## Zn4TeSeCl4 (space group C2/m)
HSE06+D3(BJ) results
remark: doubtful: it relaxed to a cell whose proportions differ from the given one's by over 8%
mean atomic volume: 21 Å³/atom

## Au2AgCuIn2 (space group C2)
LDA results
mean atomic volume: 17 Å³/atom

## SnBi4Se7 (space group P-3m1)
rVV10 results
mean atomic volume: 30 Å³/atom

## MgInIBrCl (space group Pmmm)
HSE06 results
mean atomic volume: 31 Å³/atom

## CoNi2Cu (space group P4/mmm)
r2SCAN results
mean atomic volume: 11 Å³/atom

## CaNi3ZnAl (space group P2/m)
HISS results
mean atomic volume: 15 Å³/atom

## ordered Mg0.2Zn0.8S0.2Te0.8 (space group I-4)
HSE06 results
mean atomic volume: 28 Å³/atom

## Co2NiAl (space group P4/mmm)
revTPSS results
mean atomic volume: 11 Å³/atom